DFT results

| compound | symmetry | system | functional | remark | result |
|---|---|---|---|---|---|
| Mo2AlC | R3m | - | HSE06 | - | D(E) averaged from about 0.2 eV below to about 0.2 eV above EF 0.370 states/eV per atom; Fermi-surface average of vF 6.049 10⁵ m/s |
| L12 Mn3Ge | Pm-3m | Re substituting for Mn, 1 in 24 | BEEF-vdW | doubtful: it includes the strain energy of another functional's geometry | substitution energy E_sub 0.71 eV |
| CsMnCrF6 | P312, No. 149 | neutral Cr_i defect, supercell size: 27 atoms, reference: pure elements | r²SCAN | - | defect formation energy 2.13 eV |
| Y4ScSe4 | I4/m, No. 87 | (110) facet, 6.2 Å slab | HSE06 | - | D(E) averaged from about 0.2 eV below to about 0.2 eV above EF 0.470 states/eV per atom |
| Cd2ZnSe3 | Imm2, No. 44 | (010) facet, 6.3 Å slab | r2SCAN+D3(BJ)-ATM | - | surface energy σ 0.51 J/m² |
| Cd7S3SeTe3 | R3m, No. 160 | neutral V_Cd defect (site 7 of 7), supercell size: 42 atoms, reference: pure elements | HSE06 | doubtful: it includes the strain energy of another functional's geometry | defect formation energy 4.40 eV |
| YCd2BiO6 | R3, No. 146 | W_Bi defect, 1 out of 4 | r²SCAN | - | lattice parameter a 5.682 angstrom; lattice constant c 14.84 angstrom; average distance from the dopant site to its 6 nearest neighbors 1.947 angstrom; change in cell volume per atom -0.559 % |
| Ti3Ta2NbRu6 | I4mm | neutral Ta-on-Ti antisite (site 2 of 3), 24-atom cell | r²SCAN | - | average outward displacement of the defect's nearest neighbors 0.022 angstrom; maximum change in position of a host atom 0.025 angstrom |
| Sn3Ge3Si10 | Cm, No. 8 | neutral Sn_i defect, supercell size: 32 atoms | mTASK | - | theoretical max. energy gap near EF 0.244 eV; theoretical HOMO-LUMO gap 0.244 eV |
| L21 GdAu2In | - | (110) facet, 4.9 Å slab | HSE06 | - | work function Φ 3.76 eV |
| Ba2Sr3Ca4 | C2/m, No. 12 | neutral V_Ca defect (next to 2 Ba, 4 Ca and 6 Sr), supercell size: 36 atoms, reference: pure elements | GGA-PBEsol | - | defect formation energy 0.97 eV |
| Hg2Zn5Se2Te5 | P1 | neutral Hg interstitial, 28-atom cell, from the pure elements | r²SCAN | - | defect formation energy 1.87 eV |